Calculated properties

Calculations on Sr$_{2}$GdMoO$_{6}$ [P2$_{1}$/c] with HSE yield a calculated smallest direct gap of 1.31 eV.
Calculations on Cu$_{3}$AsSe$_{4}$ [Pmn2$_{1}$] with r²SCAN yield a volume per atom of 21.3 Å³ per atom.
Calculations on Cs$_{2}$ZrSe$_{3}$ [Cmcm] with r2SCAN+rVV10 yield an incompressibility of 23 GPa.
With r²SCAN, we obtain for W$_{5}$Pt$_{3}$ [Cmmm] an enthalpy of formation of -0.10 eV/atom.